crystal	space group	method	ΔH_f [eV/atom]
tetragonal ordered CuIn0.5Al0.5S2	I-4, tetragonal	HSE06+D3	-0.8
tetragonal Ti5Cu3	P4/mmm, tetragonal	r2SCAN+rVV10	-0.1